amorphous HfO2 surface with OH at an areal density of 6.7 nm⁻², Cl atom (bonded to Hf of the surface; accepting an H bond from O) of reacted SOCl2 (split into ClO2S (with O from the slab, on Hf) and Cl (on Hf)), adsorbed at an areal density of 0.84/nm² by r2SCAN on r2SCAN+rVV10 geometries (remark: one small patch, and a learned potential made the glass; other products may be lower) => Bader charge of Cl (ground state) -0.71 e, Bader charge of Cl (with the core hole, counting its charge) 0.01 e, adsorbate's gain of Bader electrons with the core hole (which overstates the charge transfer) 0.21